According to r²SCAN+rVV10, the band of the bend of OH bonded to Hf and In (mixed with the Hf-O stretch of OH bonded to Hf and In; the lower in wavenumber of 2 such; one mode per cell) at the reacting site after the step O-H* + HfCl4 → O-HfCl3* + HCl on hydroxylated bixbyite In2O3(111), with 3.4 bridging OH per nm² (1.8 nm² cell) (remark: not checked against measurements; the product may have lower forms) has an absolute IR intensity A per cell (E-field perpendicular to the surface) of 0.1 km/mol.
According to r²SCAN+rVV10, the band of the antisymmetric deformation of CH3 bonded to Si (4 modes per cell) at the reacting site after the step O-H* + SiMe3(NC4H8) → O-SiMe2(NC4H8)* + CH4 on a-SiO2 terminated by OH at an areal density of 4.1 nm⁻² (1.5 nm² per periodic cell) (remark: not checked against measurements; one small patch, and a learned potential made the glass; the product may have lower forms) has an absolute IR intensity A per cell (E-field perpendicular to the surface) of 8.8 km/mol.
At the r²SCAN+rVV10 level, the band of the Si-H stretch of SiH3 bonded to Si (one mode per cell) at the reacting site after the step Si2H6(g) → SiH3* + SiH3* (at two bonded surface atoms (bare Si and bare Ge)) on otherwise H-covered Si(110) (1.3 nm² cell) (remark: not checked against measurements; the product may have lower forms) shows an absolute IR intensity A per cell (E-field perpendicular to the surface) of 0.1 km/mol.
At the r²SCAN+rVV10 level, the band of the C-C stretch of CH3 bonded to C (mixed with the skeletal bend at C bonded to two C and O; the 3rd highest in wavenumber of 3 such; 2 modes per cell) at the reacting site after the step Cu(acac)2 → Cu(acac)* + acac* on Ru(0001) (clean) (1.0 nm² per periodic cell) (remark: not checked against measurements; the product may have lower forms) shows an absolute IR intensity A per cell (E-field perpendicular to the surface) of 0.4 km/mol.